DFT results

We ran DFT-LDA on PtNiGeSi (P2₁/m) (remark: doubtful: it includes the strain energy of another functional's geometry) and found that its formation energy per atom is -0.50 eV atom⁻¹. When YTaSe6 (Pm) is calculated with SevenNet-0 (machine-learned potential) (remark: doubtful: it includes the strain energy of another functional's geometry), the formation energy per atom is -0.87 eV atom⁻¹. We ran PET-OMat-S (machine-learned potential) on Pt₂SiGe (Pmc2₁) and found that its formation energy per atom is -0.55 eV atom⁻¹. When Ta₂NbGe₃Si₃ (C2) is calculated with PET-OMat-S (machine-learned potential), the formation energy per atom is -0.36 eV atom⁻¹. When Hf2Ge3SiN8 (Pm) is calculated with PET-MAD-S 1.6 (machine-learned potential), the formation energy per atom is -0.78 eV atom⁻¹. We ran PBE+D3(BJ) on Li6AsPO8 (Pm) (remark: doubtful: it includes the strain energy of another functional's geometry) and found that its formation energy per atom is -2.20 eV atom⁻¹. We ran PBE+D3(BJ) on AlN (F4̄3m) (remark: doubtful: it includes the strain energy of another functional's geometry) and found that its formation energy per atom is -1.51 eV atom⁻¹. Experimentally, AlN (P63mc) has a formation enthalpy of -80 kcal/mol (291 K). When FePdSn₃Pb (C2) is calculated with SevenNet-0 (machine-learned potential), the formation energy per atom is -0.10 eV atom⁻¹. When Hf₂Nb₄B₅ (C2) is calculated with DFT (PBE), the formation energy per atom is -0.52 eV atom⁻¹. When Li12Cl9I2Br (C2/m) is calculated with MACE-MPA-0 (machine-learned potential), the formation energy per atom is -1.76 eV atom⁻¹. When Cd2Al3InO8 (R-3m) is calculated with MACE-MPA-0 (machine-learned potential), the formation energy per atom is -2.31 eV atom⁻¹. When Ag₆BiSbSe₆ (R3) is calculated with LAK (remark: doubtful: it includes the strain energy of another functional's geometry), the formation energy per atom is -0.23 eV atom⁻¹. We ran DFT-LDA on Sb₄Se₃Te₃ (C2/m) (remark: doubtful: it includes the strain energy of another functional's geometry) and found that its formation energy per atom is -0.17 eV atom⁻¹. When TaRuNiAl (P4mm) is calculated with DFT (PBEsol), the formation energy per atom is -0.45 eV atom⁻¹. When Pt₃Au₂Cu (C2/m) is calculated with BLYP (remark: doubtful: it includes the strain energy of another functional's geometry), the formation energy per atom is 0.01 eV atom⁻¹. When LiAg₃O₂ (Ibam) is calculated with r2SCAN+rVV10, the formation energy per atom is -0.67 eV atom⁻¹. When IrPd₂Ni₃Si₃ (Amm2) is calculated with r2SCAN+rVV10 (remark: doubtful: it includes the strain energy of another functional's geometry), the formation energy per atom is -0.60 eV atom⁻¹. When YSc₂N₃ (I4/mmm) is calculated with DFT (PBEsol), the formation energy per atom is -1.96 eV atom⁻¹. We ran DFT (PBEsol) on Y3TlZnAs2P2 (Cmm2) and found that its formation energy per atom is -0.73 eV atom⁻¹. When HgAs₂O₆ (P3̄1m) is calculated with DFT (PBEsol) (remark: doubtful: it includes the strain energy of another functional's geometry), the formation energy per atom is -0.97 eV atom⁻¹. When Sr₃Zr₂Nb₂O₁₂ (R3̄m) is calculated with DFT-LDA (remark: doubtful: it includes the strain energy of another functional's geometry), the formation energy per atom is -3.54 eV atom⁻¹. When In₆Se₃Te₂S (Cm) is calculated with PET-OMat-S+D3(BJ) (machine-learned potential), the formation energy per atom is -0.43 eV atom⁻¹. When Cs₂SnBr₃I₃ (Fmm2) is calculated with PBEsol+D3(BJ) (remark: doubtful: it includes the strain energy of another functional's geometry), the formation energy per atom is -1.46 eV atom⁻¹. We ran r2SCAN meta-GGA on In2V2O3S3 (C2) (remark: doubtful: it includes the strain energy of another functional's geometry) and found that its formation energy per atom is -1.49 eV atom⁻¹.